Calculated properties

| Compound | Case | Theory | Remark | Lanthanum-139 principal hyperfine constant closest to zero [MHz] | ¹³⁹La A-tensor principal component (intermediate in magnitude) [MHz] | Eigenvalue of the ¹³⁹La hyperfine interaction tensor with the largest absolute value [MHz] |
|---|---|---|---|---|---|---|
| A-La2O3 | nearest-neighbor F_O–Ge_La pair, charge +1, spin 1/2, on the O site with 6 La at a mean 2.73 Å, about Cs symmetry, nucleus: La with 7 O at 2.34 to 2.70 Å, 3.48 Å from the atom with the most spin | HSE06 hybrid DFT | this charge is never the stable one; the isotropic part lacks core polarization | 14.8 | 15.2 | 16.8 |